DFT results

r2SCAN meta-GGA predicts that Fe substituting for Cu (site 2 of 5) in Y2Cu7Al (P-4m2) (1 in 28) has a density of states within about 0.4 eV of the Fermi level of 0.521 states/eV per atom, a spin polarisation near the Fermi level of -6.08 % and a largest spin moment on one atom of 2.979 μB. r2SCAN+D3(BJ) predicts that Mg2LaAu4Zn (R-3m) has a density of states within about 0.2 eV of the Fermi level of 0.453 states/eV per atom. r2SCAN+D3(BJ) predicts that In4S2Se3Te (Pm) has a volume of 27 Å³/atom. EAM (force field) predicts that Fe₃Co₂Pt₄ (#12) has a shear modulus (Hill average) of 50.06 GPa, a Young's modulus (Hill average) of 139.1 GPa, a Poisson's ratio (Hill average) of 0.389, a longitudinal speed of sound in a polycrystal of 4.195 km/s, a transverse speed of sound in a polycrystal of 1.790 km/s and an elastic Debye temperature of 258.9 K. SOGGA predicts that V5GaGe2 (I4/mcm) (remark: doubtful: it includes the strain energy of another functional's geometry) has an energy of formation of -0.4 eV/atom. optB86b-vdW gives ScRu₂P₂ (#139) a density of states within about 0.2 eV of the Fermi level of 0.399 states/eV per atom. GGA-PBEsol predicts that Pb3SnSe2Te2 (Cm) (remark: without LO-TO splitting) has a top optical phonon of 126 cm-1. r2SCAN meta-GGA predicts that a neutral H interstitial in rock-salt LaS (Fm-3m) (32-atom cell, S-rich) has a defect formation energy of -0.1 eV. PBEsol+D3 predicts that the (100) face of MgCu₂GeSe₄ (#121) (11.4 Å film) has an electron affinity of 4.9 eV. r2SCAN+rVV10 predicts that the (112̄0) face of nickel nitride (#182) (11.4 Å film) (remark: doubtful: it includes the strain energy of another functional's geometry) has a surface energy of 2.4 J/m2. DFT-LDA gives Hf substituting for Al (12-fold site) in Fe5Al8 (I-43m) (1 in 16) a density of states within about 0.4 eV of the Fermi level of 0.692 states/eV per atom, a spin polarisation near the Fermi level of -49.01 %, a net spin moment of the cell of 13.92 μB and a largest spin moment on one atom of 1.668 μB. r2SCAN meta-GGA predicts that a Cu substitutional on Ni (site 3 of 3) in Mn₂Fe₄Pt₃Ni₃ (#99) (8.33% Cu) has a density of states within about 0.4 eV of the Fermi level of 0.665 states/eV per atom, a spin polarisation near the Fermi level of -57.16 %, a net spin moment of the cell of 94.52 μB and a largest spin moment on one atom of 3.936 μB. r2SCAN+D3(BJ) gives WMo₂Se₄Te₂ (#8) an energy of formation of -0.5 eV/atom. GGA-PBEsol gives Ti₄C₂PSe (#187) a bulk modulus of 189 GPa. r2SCAN+rVV10 gives a neutral Ca-on-Pt antisite in CaLaPt₂Ni₆B₂ (#191) (36-atom cell, from the pure elements) a defect formation energy of 0.9 eV. r2SCAN+D3(BJ) gives P substituting for Se (site 1 of 4) in TaMoS2Se2 (P3m1) (1 in 12) a substitution energy of 1.4 eV. TPSS predicts that a Re substitutional on Si in quartz (silica) (#154) (1 in 9) (remark: doubtful: differences from other cells or methods may come from unequal k-meshes, smearings or other settings) has a largest spin moment on one atom of 0.773 μB. HSE06 hybrid DFT predicts that a neutral vacancy on the Al sublattice (next to 4 Al, 4 Pt and 4 Ti) in Ti₂PtAl₃ (#65) (36-atom cell, from the pure elements) (remark: doubtful: it includes the strain energy of another functional's geometry) has a defect formation energy of 2.3 eV. HSE06 hybrid DFT predicts that the (001) face of ZrTiN (#12) (4.9 Å film) has a calculated band gap of 0.0 eV. GGA-PBEsol gives the (100) surface of Au8Zn2Sn (C2/m) (21.2 Å film) a density of states within about 0.2 eV of the Fermi level of 0.282 states/eV per atom. GGA-PBEsol gives Cu₃In (#194) a density of states within about 0.4 eV of the Fermi level of 0.306 states/eV per atom. GGA-PBEsol gives a neutral Mo vacancy in MoMn2Al (Fm-3m) (32-atom cell) a density of states within about 0.4 eV of the Fermi level of 0.804 states/eV per atom, a spin polarisation near the Fermi level of -44.34 %, a net spin moment of the cell of 14.16 μB and a largest spin moment on one atom of 1.717 μB. HSE06 hybrid DFT gives the (101) face of LaCu₂Zn₄ (#139) (12.1 Å film) a density of states within about 0.2 eV of the Fermi level of 0.403 states/eV per atom. HSE06 hybrid DFT predicts that TaVP₂O₁₀ (#99) has a calculated band gap of 2.8 eV.